{"formula": "AlGeTe3", "sg": "P-31m, trigonal", "xc": "HSE06", "calculated E_g [eV]": 1.64}
{"formula": "ordered Sr0.25Ca0.75S", "sg": "R-3m, rhombohedral", "xc": "r2SCAN", "calculated E_g [eV]": 2.80}
{"formula": "copper arsenide Cu2As", "sg": "Fm-3m, cubic", "case": "lattice fixed to that of Rh2As", "xc": "HSE06", "calculated E_g [eV]": 0.00}
{"formula": "sphalerite (zinc sulfide)", "case": "(110) in-plane biaxial strain of +1%", "measured": "unstrained ZnS (sphalerite, F-43m): band gap = 3.6 eV (at Γ)", "xc": "HSE06", "calculated E_g [eV]": 3.27}
{"formula": "double perovskite CaHe2ZrF6", "xc": "PBEsol", "calculated E_g [eV]": 7.00}
{"formula": "MgHg6Se5Te2", "sg": "R3m, rhombohedral", "xc": "vdW-DF-cx", "calculated E_g [eV]": 0.00}
{"formula": "intermetallic V3Mo", "sg": "Fm-3m, cubic", "xc": "PBEsol", "calculated E_g [eV]": 0.00}
{"formula": "Ga3B2Bi5", "sg": "I-4m2, tetragonal", "xc": "vdW-DF2", "calculated E_g [eV]": 0.00}